First-principles data

Formula, Space group, System, Theory, Remark, Result
Na₃SmBr₆, R3̄, "(112̄0) facet, 3.7 Å thick", MS-B86bl, doubtful: it includes the strain energy of another functional's geometry, E_surf 0.08 J/m^2
K₂CuVS₄, Fddd, "(100) facet, 6.7 Å thick", HSEsol, -, maximum spin magnetic moment on a single atom 2.046 Bohr magnetons